Calculated properties

When a (100)-oriented slab of Mg2LaZn2 intermetallic (about 9 Å thick (on the ordered crystal's own axes), with Y for the outermost La) is calculated with r2SCAN meta-GGA, the theoretical energy band gap is 0.00 eV.

When a (100) slab of nickel tin telluride (Ni6SnTe2) (I4mm) (5.6 Å film) is calculated with HSE12s, the work function is 4.63 eV.

We ran r2SCAN meta-GGA on the K_Sr defect in SrIrIn2 intermetallic (Cmcm) (1 in 8) and found that its length of lattice vector a is 4.352 Å, its cell length b is 11.11 Å, its unit cell dimension c is 8.050 Å, its mean dopant-site bond length (CN = 13) is 3.472 Å and its lattice volume change on a per-atom basis is 0.435 %.

We ran PET-OMat-S (machine-learned potential) on La4N2SSe2 (C2/m) and found that its lowest Γ-point phonon frequency excluding acoustic modes (imaginary reported as negative) is 70.88 1/cm.

We ran MACE-MPA-0 (machine-learned potential) on the neutral O_i defect in Mg5CuZn4 intermetallic (P4/mmm) (40-atom cell, from the pure elements) and found that its defect formation energy is -3.54 eV.

We ran r2SCAN+D3(BJ) on the Cd_Hg defect in alpha-HgS (8.33% Cd) and found that its theoretical largest energy gap near the Fermi level is 1.523 eV and its theoretical energy of the lowest unoccupied state relative to the highest occupied state is 1.523 eV. In experiments on undoped HgS (red HgS, P3121), the band gap is 2.1 eV.

We ran r2SCAN meta-GGA on the B_N defect in WC-type WN (3.7% B) and found that its density of electronic states g(E) within roughly 0.4 eV on either side of the Fermi level is 0.468 states/eV per atom.

We ran r2SCAN+D3(BJ) on the As_Ge defect in La2GeI2 (R-3m) (1 in 7) (remark: doubtful) and found that its total spin magnetic moment of the cell is 0.467 Bohr magnetons and its largest on-site spin moment is 0.014 Bohr magnetons.

We ran DFT (PBEsol) on the neutral V_Hg defect in cadmium mercury sulfide (CdHg2S3) (Cm) (30-atom cell, from the pure elements) and found that its defect formation energy is 2.58 eV.

When the I_Se defect (3-fold site) in paraguanajuatite (Bi2Se3) (1 in 21) is calculated with HSE06+D3(BJ) (remark: doubtful: it includes the strain energy of another functional's geometry), the substitution energy is 0.31 eV.

We ran SevenNet-l3i5 (machine-learned potential) on Rh2Co3Ru intermetallic (P-1) (remark: doubtful: it relaxed to a cell whose proportions differ from the given one's by over 8%) and found that its K0 is 251 GPa.

When Ca substituting for Lu in LuCuSi (P63/mmc) (1 in 8) is calculated with rev-vdW-DF2, the density of electronic states g(E) within roughly 0.4 eV on either side of the Fermi level is 0.345 states/eV per atom.